Simulation summary

formula & system & theory & remark & result \\
\hline
glassy InGaZnO$_{4}$ & O atom (bonded to 1 Ga and 3 Zn; 3.39 Å from the defect) at interstitial H (charge -1; as H on metal; nearest metals Zn at 1.7 Å, In at 1.9 Å, Zn at 2.7 Å, In at 2.9 Å and Ga at 3.3 Å) & HSE06 on r²SCAN geometries & such values missed their lab check; a learned potential made the glass; usually not the lowest form at this charge; includes a lasting rearrangement of the glass & ¹⁷O QCC (C_Q) -2.72 MHz \\
non-crystalline SiO$_{2}$ with 4.1 surface OH groups per square nanometer & reaction O-H* + SiMe3(NMe2) → O-SiMe3* + HNMe2 (SiMe3(NMe2) = (dimethylamino)trimethylsilane), 1.45 nm² cell, gas at 10 Pa & transition-state theory on optB88-vdW//r²SCAN+rVV10 & r2SCAN+rVV10 missed its lab check on sticking probabilities; one patch of a glass that a learned potential made; the saddle may be that of another motion; the slab has a lower form & Arrhenius parameter E$_{a}$ for the rate constant from the adsorbed state at 250 °C 0.72 eV; decadic logarithm of the rate coefficient in s⁻¹ for reaction out of the adsorbed state at 250 °C 4.4; log10 of the backward rate constant (s⁻¹) at 250 °C 0.2; log10 of the probability of reaction per gas-surface collision at 250 °C -2.3 \\